Computed values

O-substituted β-Si3N4(10-10) (initially bare, 2 N → 3 O per site, 3.0 sites/nm²), reaction 2 N(surface) + 3/2 O2(g) → 3 O(surface) + N2(g), 1.32 nm² supercell by r²SCAN+rVV10 (remark: not checked against measurements; a rebuilt layer, which a real surface needn't reach; this coverage is unstable against its neighbours, or a lower structure was missed) -> integral reaction energy at this coverage, averaged from zero coverage -11.86 eV
wurtzite-structure Al0.83Sc0.17N with 2.08% of its cation sites occupied by Y, stress-free, one Al39Sc8YN48 SQS, most favourable unconstrained ferroelectric reversal path identified in a cell of 48 f.u. by DFT (r2SCAN) (remark: not checked against measurements) -> ferroelectric switching energy barrier 73.9 meV per formula unit
gaseous AlBr3(NCMe), name: (acetonitrile)tribromoaluminium by ωB97M-V//ωB97X-D3(BJ) -> C 2p character of the added electron's orbital in the geometry-optimised anion 39 %, N 2p character of the added electron's orbital in the geometry-optimised anion 35 %, C 2s character of the added electron's orbital in the geometry-optimised anion 11 %, H 1s character of the added electron's orbital in the geometry-optimised anion 5 %, share of the attached electron's orbital in the relaxed anion not accounted for by the isolated atoms' occupied shells 7 %, root-mean-square radius of the excess electron's orbital at the optimized anion geometry 1.7 Å
amorphous SiO2 slab carrying 4.1 F atoms per nm² of surface, etch step (*O)2SiF2 + HF(g) + HF(g) → (*O)SiF3 + *OH + HF(g) (HF breaking the Si-O back bond, with a second HF as the proton's relay), fourfold-coordinated Si, initially 1.56/1.58 Å from its F neighbors and 1.60/1.61 Å from its O neighbors, 1.61 Å bond dissociates, 1.45 nm² simulation cell by rev-vdW-DF2//r²SCAN+rVV10 (remark: r2SCAN+rVV10 missed its lab check on barriers; a lower adsorbed state, with the proton already passed, may exist; one patch of a glass that a learned potential made; one site of one small amorphous model; the surface is metastable, as it has a lower form) -> barrier height ΔE‡ above the adsorbed pre-reaction complex 0.67 eV, maximum energy increase from any state to any later state along the reaction path, counting desorption 0.67 eV
hydroxylated β-Ga2O3(010) slab with initial terminal and bridging OH densities of 5.8 and 5.8 nm⁻², respectively, and Cl in place of 0.7 OH per nm², 1.37 nm² supercell by r²SCAN+rVV10 -> HOMO level of the slab's upper half relative to vacuum -7.24 eV, LUMO energy of the top half of the slab with respect to the vacuum level -3.76 eV
single Mn impurity on a lattice site in the uppermost plane of the stepped (321) surface of Mo by rev-vdW-DF2 (remark: this method missed its lab check on pure metals; reference state: its moment differs between functionals, so its structure may too) -> energy of segregation from the corresponding site 4.0 Å deep to this site (negative if favorable) -0.61 eV
adsorbate-free hexagonal La2O3(0001), Cl atom (bonded to 3 La of the surface) of the adsorbed product of the step HfCl4 → HfCl3* + Cl*, surface coverage 0.83 nm⁻² by HSE06 ΔSCF on r²SCAN+rVV10 geometries (remark: not checked against measurements; the product may have lower forms; a little less sure, as it converged slowly) -> Cl 2p3/2 core-level shift (CLS) from the line of Cl bound to Hf in gas-phase HfCl4 -3.68 eV
diamond cubic Si [Fd-3m, #227], interstitial osmium (Os_{i}), overall spin moment 1 μB when the defect charge is +1, 2 μB when it is 0 by DD-r²SCAN (remark: such values missed their lab check) -> 0 K emission peak width (FWHM) for capture of a CBM electron by the +1 charge state 0.05 eV, PL FWHM (0 K, hole capture, initial charge 0) 0.05 eV
the reaction CH3CO* + O* → CH2CO* + OH* on Ru(0001) by rev-vdW-DF2 (remark: this method missed its lab check; the barrier may be too low, as DFT didn't follow the whole path) -> activation energy Ea (reference: reactants adsorbed separately) 1.41 eV
an isolated pair of neutral Cd and Lu atoms, lowest electronic state found, head-on collision, by centre-of-mass energy by scalar-relativistic PBE0 (remark: not checked against measurements) -> classical turning point at 1 eV 2.398 Å, classical turning point at 3 eV 2.154 Å, classical turning point at 10 eV 1.814 Å, classical turning point at 30 eV 1.511 Å, classical turning point at 100 eV 1.207 Å, classical turning point at 300 eV 0.958 Å
Σ17 (410)[001] STGB in CsCl-type RhAl by DFT (r2SCAN) (remark: not checked against measurements) -> separation energy 3.65 J/m^2
amorphous In-Ga-Zn oxide (In:Ga:Zn = 2:1:1), Zn atom (bonded to 4 O; 3.53 Å from the defect) at an O vacancy (charge 0; the missing O was bonded to 2 In, 1 Ga and 1 Zn; nearest metals Zn at 1.4 Å, In at 2.3 Å, In at 2.4 Å, Ga at 2.4 Å and Zn at 3.5 Å) by DFT (r2SCAN) (remark: such values missed their lab check; a learned potential made the glass; it may ionize in a larger cell) -> ⁶⁷Zn NQCC (C_Q) 20.8 MHz, EFG tensor asymmetry 0.25
gas-phase dissociation AlCl(OtBu) → Al(OtBu) + Cl by CCSD(T)//ωB97X-D3(BJ) (remark: not checked against measurements) -> energy required to break the bond at T = 0 K 2.94 eV
Al-to-Ti transfer of CH3CH(CH2)CH3 on Al-terminated Al3Ti(110) (Al(CH3CH(CH2)CH3)3Cl* + TiCl3* → Al(CH3CH(CH2)CH3)2Cl* + Ti(CH3CH(CH2)CH3)Cl3*) by r²SCAN+rVV10//rev-vdW-DF2 (remark: this method puts whole depositions too far uphill; may include the slab's own magnetism) -> reaction energy E_rxn, non-interacting separate adsorbates -0.68 eV
free-standing fluorite (Fm-3m) CeO2(110) slab with 8 cation layers, each face losing 2 O per 42 Å² and gaining 2 F for every O lost by r²SCAN on r²SCAN+rVV10 geometries (remark: not checked against measurements) -> γ_surf (mean of both faces, relative to the crystal and free HF and H2O at 0 K) -0.33 J/m^2, energy relative to the bulk cubic (fluorite, Fm-3m) phase and free HF and H2O at 0 K -106.6 meV per cation, reaction energy ΔEr of the pristine film with HF, releasing H2O, per O replaced by 2 F (negative if favourable) -2.008 eV, unsigned vacuum potential jump ΔV_vac between opposite faces 0.00 eV
hydroxylated m-ZrO2(-111), bridging OH coverage 4.5 nm⁻², bis(ethylcyclopentadienyl)ruthenium adsorbed on a full inhibitor layer of aniline (bound by aniline + OH* → C6H6N* + H2O; 2.3 per nm²), surface cell area 1.33 nm² by HSE06-D3(BJ)//r²SCAN+rVV10 (remark: not checked against measurements) -> adsorption energy of the intact molecule, negative when bound -1.12 eV
B2 AlNi [Pm-3m, #221], sulfur substitutional on aluminum (SAl) by DFT (PBEsol) (remark: not checked against measurements) -> Ω_rel 0.5 Å^3, biaxial strain coefficient of the formation energy, (001) plane, tensile strain positive -3 meV/%, formation energy change per unit tensile strain under [100] uniaxial stress -1 meV/%
GaInZnO4 [R3m, #160], interstitial silver (Ag_{i}) by DD-RSH-CAM -> dNN(Ag–O) at q = +3 2.12 Å, dNN(Ag–O) at q = +2 2.09 Å, dNN(Ag–O) at q = +1 2.22 Å
NiAl3 [Pnma, #62], nickel interstitial (Ni_{i}) by DFT (r2SCAN) (remark: this method missed its lab check on diffusion in compounds) -> Em (∥ a) 1.39 eV, diffusion activation energy Q along the a axis, defect formation plus migration, stoichiometric composition at 300 °C 2.56 eV, Em along b 0.82 eV, total diffusion barrier along the b axis including defect formation, at stoichiometry and 300 °C 1.99 eV, migration energy Em (∥ c) 1.39 eV, Ea of diffusion along [001], formation energy included, stoichiometric material at 300 °C 2.56 eV
Al-terminated A15 Mo3Al(111) with a flat, clean surface, minimal surface repeat unit by PBEsol + Boltzmann transport (remark: the same calculation in r2SCAN missed its lab check on pure metals) -> degree of diffuse electron scattering, 1 - p (0 when purely specular) 1.121, Δρ·d per surface, thick-film limit 26.39 μΩ cm nm, unrelaxed 1 − p, with p the Fuchs specularity parameter (0 for specular reflection) 1.148, fully diffuse value of one surface's contribution to (ρ − ρ0)d in a thick film 23.54 μΩ cm nm
hydrogenated amorphous silicon carbide (SiC:H) with 42% H (modelled as Si40C44H60), reaction Si-C + H2 → Si-H + H-C of one molecule with one Si-C bond, at one 2.1 Å bond picked for a low product, with the attacked Si bonded to 4 C, and the leaving C to 4 Si at angles of 98°, 109° and 128° to the bond, at the transition state by r²SCAN+rVV10 (remark: the glass is a bond-switching model; other bonds change too) -> imaginary frequency (rest of the glass fixed) 983 cm-1, Si···C separation of the attacked centre and the leaving atom 2.78 Å, Si–H attack distance (target atom to the attacking atom of the molecule) 1.74 Å, distance between the molecule's attacking and transferred hydrogen atoms 0.91 Å, leaving C–transferred H separation 1.64 Å
Os2Al3 [I4/mmm], interstitial Os, in an open site, not as a dumbbell, lowest such form found by RPBE + dilute-defect thermodynamics with r²SCAN vibrations (remark: not checked against measurements; uses lower magnetic states in which it wasn't relaxed) -> lg cd at thermal equilibrium, 400 °C, stoichiometric material, cd per lattice site -46.7, log10 of the equilibrium defect concentration per lattice site at 400 °C with 0.2 at.% excess Al -51.4, log10 of the equilibrium defect concentration per lattice site at 400 °C with 0.2 at.% excess Os -42.0
monoclinic HfO2 [P21/c], La on Hf's site next to interstitial H, net spin 0 μB at charge 0 and 1 μB at charge -1 by hybrid DFT (HSE06) (remark: one charge is never the lowest (negative U); such values missed their lab check) -> energy released on relaxing charge state 0 from the equilibrium geometry of charge state -1 to its own 0.97 eV, Huang–Rhys factor on the q = 0 potential energy surface, starting from the q = -1 structure 24, accepting-mode phonon energy ħΩ for charge state 0, along the 0/-1 configuration coordinate 34 meV, accepting-mode phonon energy ħΩ for charge state -1, along the 0/-1 configuration coordinate 29 meV
wurtzite GaN, V_Ga, defects of charge -3 at 1 × 10²⁰ cm⁻³, no scattering by free electrons or holes by PBEsol (partly with r²SCAN force constants) + T-matrix and Boltzmann transport (remark: the same calculation in r2SCAN missed its lab check on dopants that give free carriers; the defect's scattering is probably a little low; a lower structure may have been missed; this charge state may not be the stable one) -> mean defect scattering rate of 1 THz phonons 0.33 ns⁻¹, mean defect scattering rate of 1.5 THz phonons 1.7 ns⁻¹, mean defect scattering rate of 2 THz phonons 5.6 ns⁻¹, mean defect scattering rate of 3 THz phonons 34 ns⁻¹, mean defect scattering rate of 4 THz phonons 140 ns⁻¹, mean defect scattering rate of 6 THz phonons 98 ns⁻¹